Computed values

## V6SnGe (Pm-3), neutral Ge vacancy, 32-atom cell, from the pure elements
PBEsol results
E_form: 5.24 eV

## AgGa₆ (P4/mmm), neutral missing Ga atom (12-fold site), 28-site supercell, μ_Ga at the Ga-rich limit
SevenNet-l3i5 (machine-learned potential) results
E_form: 0.13 eV

## WMo₈Pt₃ (P2/m), neutral missing Mo atom (site 4 of 5), 24-atom cell, μi = μi(pure element)
r2SCAN results
E_form: 2.51 eV

## La2Pt4InSi3 (P-4m2), neutral Si vacancy (4-fold site), 30-atom cell, from the pure elements
r2SCAN results
E_form: 1.40 eV

## LaIrSiP (P4/nmm), neutral Si-on-Ir antisite, 32-atom cell, from the pure elements
vdW-DF2 results
remark: doubtful: it includes the strain energy of another functional's geometry
E_form: 2.75 eV

## ordered LaRh₂Ge₁.₅Si₀.₅ (P4̄m2), neutral Ge-on-Si antisite, 40-atom cell, μi = μi(pure element)
rev-vdW-DF2 results
remark: doubtful: it includes the strain energy of another functional's geometry
E_form: 0.32 eV

## InGa₂N₂As (P3m1), neutral missing As atom, 24-atom cell, μi = μi(pure element)
PET-OMat-S (machine-learned potential) results
E_form: 0.97 eV

## Fe₆CoSi (P4/mmm), neutral Fe-on-Co antisite, 32-atom cell, μi = μi(pure element)
r²SCAN+rVV10 results
remark: doubtful: it includes the strain energy of another functional's geometry
E_form: 0.31 eV